Simulation summary

BiPbTlCl₆ (space group P3̄1c, #163)
functional: r2SCAN+rVV10
ΔE(VB1–VB2): 0.41 eV